Simulation summary

According to HSE, the oxygen-magnesium pair (O_N–Mg_Si) in beta-Si3N4 (charge +1, spin 1, on the N site with 3 Si at a mean 1.74 Å, about C1 symmetry, nucleus: N with 3 Si at 1.74 to 1.77 Å, 2.84 Å from the atom with the most spin) has a p-projected spin magnetization within the atom's PAW sphere of 0.072 electrons.
At the LAK ΔSCF on r2SCAN geometries level, an O atom (bonded to 4 Hf at 2.09 to 2.26 Å; 3.6 Å into the amorphous HfO2 from the electrode's outer plane) in a stack of W(110)/a-HfO2/W(110) stack with 6.2 extra O atoms per nm² (remark: atoms' shifts narrowly missed their lab check; one small model of the interface; the stack has a lower, rebuilt form; the oxide's binding energies are probably too high) shows an O 1s BE (vs. EF, calibrated to one measured line) of 531.11 eV.
At the rev-vdW-DF2 level, Ru(acac) adsorbed on Ru(10-11) (acac: acetylacetonate) (remark: this method missed its lab check; close to its periodic image, so may depend on the cell's size) shows a reaction energy to form it from solid ruthenium and gaseous CH4, H2O and H2 of 4.08 eV.
According to r2SCAN+rVV10, Br2 on p(2×2)-O/Ir(111), 0.25 ML O in fcc hollows (molecular adsorbate, areal density 0.98 nm⁻²) (remark: not checked against measurements; at best metastable, as a reacted form is lower in r2SCAN+rVV10) has an adsorbate binding energy Eb (more negative = stronger binding) of -1.31 eV.
At the ωB97M-V//r2SCAN+rVV10 level, the reaction O-H* + AlMe2Cl → O-AlMeCl* + CH4 (first ligand exchange) on amorphous Ta2O5 with 4.7 OH per nm² (1.27 nm² cell) (remark: not checked against measurements; one patch of a glass that a learned potential made; other bonds change too) shows an adsorption energy before reaction (negative if bound) of -2.26 eV.
At the rev-vdW-DF2//r2SCAN+rVV10 level, MoOF4 adsorbed on pristine TiN(100) (A = 1.16 nm² per cell) (remark: not checked against measurements) shows a ΔE_ads for the molecularly adsorbed state (negative = stable) of -4.16 eV.
According to LAK + Landauer transport, fluorine incorporated interstitially at a Σ = 5 symmetric tilt boundary ((310) boundary plane, [001] rotation axis) in RuAl with the CsCl structure (areal solute density 3.55 atoms/nm²) (remark: the same calculation in r2SCAN missed its lab check on pure metals' clean boundaries; may not be converged) has an added area-specific resistance vs. the undoped boundary of -0.24 fΩ m², a specific resistance of 2.32 fΩ m², an electron reflection coefficient R (mean) of 75.2 % and a Landauer conductance per unit cross-sectional area of 0.3233 ×10¹⁵ S/m².
According to HSE06 on r2SCAN geometries, an O atom (bonded to 2 In, 1 Ga and 1 Zn at 1.98 to 2.18 Å) in a-InGaZnO4 (cooling rate 270 K/ps) (quenched structure 3, no defects) (remark: such values missed their lab check; a learned potential made the glass; the sign means little, as η is near 1) has a ¹⁷O quadrupole coupling constant (C_Q) of -1.51 MHz.
According to DD-RSH-CAM, magnesium on the zirconium site (Mg_Zr) in HfZrO4 [No. 65] has a transition level ε(2+/1+) measured from the VBM of 1.16 eV, a transition level ε(2+/1+) measured down from the CBM of 5.29 eV, a transition level ε(1-/2-) measured from the VBM of 1.74 eV and a transition level ε(1-/2-) measured down from the CBM of 4.72 eV.
At the PBEsol on r2SCAN+rVV10 geometries level, WZ GaN(0001) between B-terminated ZrB2(0001) plates with no voltage across them (idealized single-domain stack with sharp interfaces, film of 8 cation planes, its in-plane lattice imposed on ZrB2 (AlB2 prototype)) (remark: not checked against measurements; sensitive to the k-mesh; a band edge is near the Fermi level in r2SCAN+rVV10, so carriers may spill into the film) shows a through-thickness electric field in the film (positive along P, negative against it) of 6.8 MV/cm.
At the r2SCAN-D4//ωB97X-D3(BJ) level, the gas-phase ion-pair formation e⁻ + NbCl4(NHMe) → NbCl3(NHMe)⁺ + Cl⁻ + e⁻ (remark: not checked against measurements) shows a 0 K thermochemical threshold energy of 6.67 eV.
According to r2SCAN-D4//ωB97X-D3(BJ), the gas-phase electron-impact dissociative ionization CaS + e⁻ → Ca⁺ + S + 2e⁻ (remark: not checked against measurements) has a 0 K thermochemical threshold energy of 9.77 eV.
At the transition-state theory on r2SCAN+rVV10 level, MoOCl4 adsorbed on a full inhibitor layer of ethanol (bound by EtOH + OH* → C2H5O* + H2O; 3.4 per nm²), less one molecule per cell, on amorphous SiO2 surface bearing 4.1 OH groups per nm² (A = 1.45 nm² per cell) (remark: not checked against measurements; one patch of a glass that a learned potential made; the slab has a lower form; with estimated vibrations) shows an Arrhenius Ea for molecular desorption at 400 °C of 1.01 eV, a log10 of the prefactor of molecular desorption in s⁻¹ at 400 °C of 18.2, a log10[k_des,mol (s⁻¹)] at 250 °C of 8.4, a log10[k_des,mol (s⁻¹)] at 400 °C of 10.6 and a log10[k_des,mol (s⁻¹)] at 550 °C of 12.0.
At the CCSD(T)//ωB97X-D3(BJ) level, the gas-phase dissociative ionization e⁻ + HNCO → HNC⁺ + O + 2 e⁻ (parent molecule: isocyanic acid) shows a 0 K thermochemical threshold energy of 17.67 eV.
At the r2SCAN+rVV10 level, Al-doped t-HfO2 (P42/nmc) with 6.25% cation substitution, 1.56% charge-compensating and 1.56% uncompensated O vacancies per O site (unstressed, disorder represented by a single Hf30Al2O62 quasirandom cell) (remark: the tetragonal cell is distorted, and is tetragonal only on average) shows a mean qB(Al) of 2.58 e, a mean qB(Hf) of 2.69 e and a mean qB(O) of -1.39 e.
At the RPBE//r2SCAN+rVV10 level, the reaction AlMe3 → AlMe2* + Me* (AlMe3 = trimethylaluminium) on clean Mo(110) surface (A = 1.12 nm² per cell) (remark: not checked against measurements) shows a reaction energy from the separated reactants to the adsorbed products of -1.15 eV.
According to PBE0-D3(BJ)//ωB97X-D3(BJ), the gas-phase dissociative electron attachment e⁻ + AlMe2(CH2tBu) → AlMe2⁻ + CH2tBu (remark: not checked against measurements) has a 0 K thermochemical threshold energy of 2.44 eV.
At the PBEsol + defect scattering theory level, C on Si's site in ZrSi2 [Cmcm] (the 4c Si site whose nearest neighbor is Si at 2.60 Å) (remark: not checked against measurements) shows an average residual resistivity per at.% over crystal directions, dilute limit of 28.1 μΩ cm per at.%.
According to GGA-PBEsol, Ruddlesden-Popper Sr2TiO4 in which La occupies 2 of the Sr sites and Al occupies 2 of the Ti sites in each 4-formula-unit cell (lowest arrangement found, stress-free, space group Pmma, the ideal Ruddlesden-Popper cell's axes a ≤ b, single domain at 0 K and fixed strain) (remark: the same calculation in r2SCAN+rVV10 missed its lab check) has an average static permittivity ⟨εs⟩ of 29.5, a static dielectric tensor component εaa of 34.1, a static relative permittivity along the b axis of 34.1 and a static permittivity parallel to the c axis of 20.4.
At the r2SCAN+rVV10 level, w-AlN:Gd with Gd at 16.7% of cation sites ((0001) film biaxially strained by -1%, one Al40Gd8N48 SQS, P reversal in 48 f.u., lowest path found, path unconstrained) (remark: not checked against measurements) shows a barrier height for polarization switching of 65.3 meV per formula unit.
At the ωB97M-V without VV10//ωB97X-D3(BJ) level, gaseous WO(NH2)2 (name: diamidooxotungsten) (remark: not checked against measurements) shows a mean static electronic polarizability volume α′ of 10.1 Å3.
At the rev-vdW-DF2 level, the reaction AlH3(N(CH3)3)* → AlH2(N(CH3)3)* + H* on Al/Ni-terminated NiAl(110) precovered with 1.2 acac per nm² (1.64 nm² cell, acac: acetylacetonate) (remark: this method missed its lab check on clean surfaces' barriers) shows an energy barrier for the surface reaction from the adsorbed initial state of 0.08 eV and an energy of the activated complex relative to the reactant in the gas phase of -1.82 eV.
According to GGA-PBEsol, Si [No. 227] (tensile axis ∥ [110], all other σij = 0) has a σ_true at 15% tensile strain of 15.6 GPa, a σ_true at 17.5% tensile strain of 16.5 GPa, a σ_true at 18.4% tensile strain of 16.5 GPa, a σ_true at 20% tensile strain of 16.4 GPa and a σ_true at 22.5% tensile strain of 15.7 GPa.
At the rev-vdW-DF2 level, the surface reaction SiF4(ad) → SiF3(ad) + F(ad) on the Si termination of tetragonal MoSi2(112) in the presence of preadsorbed Si (7.3 atoms per nm²) (in-plane cell area 1.24 nm²) (remark: not checked against measurements; the surface itself rearranges; the layer rearranges into a lower form than its reference; the search may have missed a lower arrangement of the layer) shows a ΔE_rxn (species adsorbed separately) of -0.61 eV.
According to LAK on r2SCAN geometries, an In atom (bonded to 6 O; 2.71 Å from the defect) at interstitial H (charge -1; as a hydroxyl; nearest metals Zn at 2.2 Å, In at 2.5 Å, In at 2.7 Å, Ga at 3.3 Å and Ga at 3.3 Å) in amorphous mixed oxide of indium, gallium and zinc in the atomic proportions 3:1:2 (remark: such values missed their lab check, which had only other elements; a learned potential made the glass; the structure isn't a minimum in HSE06; it may ionize in a larger cell; metals trap two of the electrons, and in HSE06 such forms are almost never as stable as charge +1; includes a lasting rearrangement of the glass) has a ¹¹⁵In nuclear quadrupole coupling constant (C_Q) of -210 MHz.
At the transition-state theory on HSE06-D3(BJ)//r2SCAN+rVV10 level, the ligand transfer F* + HI → I* + HF, which hands I to a top Zn atom (originally bonded to 4 F and 1 O) on fluorinated wurtzite ZnO(10-10), with 11.9 F per nm² (1.34 nm² cell) (remark: r2SCAN+rVV10 missed its lab check on barriers; the surface is metastable, as it has a lower form) shows a log10(rate/s⁻¹) per free site, from the gas at 1 Torr and 250 °C of 4.6, a log10(rate/s⁻¹) per free site, from the gas at 1 Torr and 350 °C of 4.2, a log10 of the kinetic constant in s⁻¹ for the adsorbed molecule passing over the barrier at 150 °C of 11.3, a log10 of the kinetic constant in s⁻¹ for the adsorbed molecule passing over the barrier at 250 °C of 11.4 and a log10 of the kinetic constant in s⁻¹ for the adsorbed molecule passing over the barrier at 350 °C of 11.5.
According to rev-vdW-DF2//r2SCAN+rVV10, the reaction ZrH2* + F* + H2(g) → ZrH3* + HF(g) at a top Zr atom (originally bonded to 6 F) on β-ZrF4(100) slab (surface area of 1.54 nm² per cell) (remark: not checked against measurements) has a reaction energy of the ligand's uptake of 2.16 eV.
According to scalar-relativistic LDA, a free pair of neutral potassium and bismuth atoms (lowest-lying state found, measured from the free-atom dissociation limit) (remark: not checked against measurements) has an interatomic potential at 0.7 Å of 744.2 eV, an interatomic potential at 0.8 Å of 458.4 eV, an interatomic potential at 0.9 Å of 295.5 eV and an interatomic potential at 1 Å of 196.1 eV.
At the r2SCAN+rVV10 level, the reaction HfCp(OMe)3 → C8H13HfO3* + H* (by C-H scission; HfCp(OMe)3 = (cyclopentadienyl)trimethoxohafnium) at a full inhibitor layer of aniline (bound by aniline → C6H6N* + ½ H2; 2.0 per nm²) on bare W(110) (1.48 nm² cell) shows a d(C–H) of the reacting pair at the TS of 1.41 angstrom, a d(H–W) of the reacting pair at the TS of 1.88 angstrom and a d(C–W) of the reacting pair at the TS of 2.34 angstrom.
At the HSE06 on r2SCAN geometries level, an O atom (bonded to 2 In, 1 Ga and 2 Zn at 2.05 to 2.32 Å) in amorphous mixed oxide of indium, gallium and zinc in the atomic proportions 1:1:2 (quenched structure 6, no defects) (remark: such values missed their lab check; a learned potential made the glass) shows a ¹⁷O quadrupole coupling constant (C_Q) of 2.66 MHz.
According to CCSD(T)//ωB97X-D3(BJ), AlH(CH3)2 + N2H4 → Al(NH2NH)(CH3)2 + H2 (gas-phase protonolysis) (remark: the same calculation in ωB97M-V missed its lab check on activation energies) has an enthalpy of activation at 298 K (singlet pathway, from separated reactants) of 3.6 kJ mol⁻¹.
At the r2SCAN+rVV10//rev-vdW-DF2 level, the reaction Al(CH3CH(CH2)CH3)2(CH3)* → Al(CH3CH(CH2)CH3)(CH3)* + CH3CH(CH2)CH3* on Al-terminated Al3Ta(110) (remark: the same calculation in rev-vdW-DF2 missed its lab check; the saddle has no imaginary mode on a rigid slab; the path may not begin at the reactant's pose) shows an energy of the activated complex relative to the reactant in the gas phase of -1.35 eV.